[r2SCAN+rVV10] In4C6Te5 (P-3m1, no. 164): net magnetic moment μ = 0.00 Bohr magnetons per atom
[r2SCAN+rVV10] Y3Sb2Te (Immm, no. 71): mean atomic volume = 29.4 Å^3/atom
[r2SCAN+U] NiSnO3 (R3c), temperature: 300 (remark: without scattering by spins): maximum directional κL at 300 K from the r2SCAN+U phonon Boltzmann transport equation = 22.26 W/(m K), average κL at 300 K without isotope scattering (r2SCAN+U, phonon BTE) = 20.45 W/(m K), κL along a at 300 K (BTE, r2SCAN+U) = 18.85 W/(m K), b-axis κL at 300 K from the phonon BTE with r2SCAN+U = 18.85 W/(m K), κL along c at 300 K (r2SCAN+U, phonon BTE) = 22.26 W/(m K)
[DFT-r2SCAN] ZnBPO (R3m, no. 160): shear modulus of elasticity = 91 GPa, Young's modulus = 225 GPa
[r2SCANh] MgGa(CN2)2(OH) (P1) (remark: without LO-TO splitting): top zone-centre optical mode = 3851 cm^-1
[r2SCAN+rVV10] Rb8In27Sb19 (P-4, no. 81): κ_lat along the a axis at 300 K from the phonon Boltzmann equation in r2SCAN = 0.68 W/(m K), lattice thermal conductivity along the b axis at 300 K (BTE, r2SCAN) = 0.68 W/(m K), lattice thermal conductivity along the c axis at 300 K (BTE, r2SCAN) = 0.70 W/(m K), phonon mean free path at 50% cumulative lattice thermal conductivity at 300 K (BTE, r2SCAN) = 46.3 nm, direction-averaged phonon thermal conductivity of the isotopically pure crystal at 300 K from the Boltzmann transport equation with r2SCAN = 0.69 W/(m K), four-phonon contribution to the total scattering rate of heat-carrying phonons at 300 K (BTE, r2SCAN) = 13.6 %
[r2SCAN+rVV10] Nd2CuSbSe5 (Pnma, no. 62): D_calc = 6.55 g/cm3, decomposition energy (negative if stable) = 67 meV per atom
[DFT-r2SCAN] CoPt(001) (Pmma, no. 51): work function φ = 5.10 eV
[DFT-r2SCAN] Ca3Pr5Zn4 (P4/mmm): enthalpy of formation = -0.21 eV/atom
[DFT-PBEsol] CoIrSi4 (I4_1/amd, no. 141): D_calc = 7.30 g/cm3, decomposition energy (negative if stable) = 39 meV per atom, DOS(EF) = 0.34 per eV per atom
[r2SCAN, of the electrons alone, at long wavelengths] YAlN2 (P3_121, no. 152): optical anisotropy Δn = 0.039, optical index n = 2.371
[r2SCAN, with independent particles] La3NiSe4 (I-42d, no. 122): k (film, λ = 248 nm) = 1.74, 248 nm refractive index (RI) of the film = 2.73